First-principles data

gas-phase dissociative ionization e⁻ + Al(CH2SiMe3)Cl2 → Al(CH2SiMe3)Cl⁺ (rearranged) + Cl + 2 e⁻ by CCSD(T)//ωB97X-D3(BJ) (remark: not checked against measurements) => thermochemical reaction threshold ΔE(0 K) 11.42 eV
gaseous MoCp(CO)3, name: tricarbonyl(cyclopentadienyl)molybdenum by G0W0@ωB97X-D3(BJ)//ωB97X-D3(BJ) (remark: not checked against measurements) => ionization energy of occupied level 13, counted from the highest, degenerate levels grouped 18.1 eV, ionization energy of occupied level 14, counted from the highest, degenerate levels grouped 18.1 eV, ionization energy of occupied level 15, counted from the highest, degenerate levels grouped 18.1 eV, ionization energy of occupied level 16, counted from the highest, degenerate levels grouped 18.2 eV, ionization energy of occupied level 17, counted from the highest, degenerate levels grouped 18.3 eV, ionization energy of occupied level 18, counted from the highest, degenerate levels grouped 18.5 eV
(Ca, Zr)-codoped w-GaN with Ca on 16.7% and Zr on 16.7% of cation sites, (0001) film, -2% biaxial strain, one Ga<sub>32</sub>Ca<sub>8</sub>Zr<sub>8</sub>N<sub>48</sub> SQS by r2SCAN+rVV10 => theoretical density 5.411 g/cm³, effective polar phonon frequency (⊥ c) 499 1/cm, effective polar optical phonon frequency parallel to the c axis 454 1/cm
amorphous In-Ga oxide (In:Ga = 1:1), O atom (bonded to 1 In and 2 Ga at 1.81 to 2.14 Å), defect-free, quenched sample 6 by r2SCAN with semicore states (remark: such values missed their lab check; a learned potential made the glass; the sign means little, as η is near 1) => nuclear quadrupole coupling constant C_Q of ¹⁷O 4.60 MHz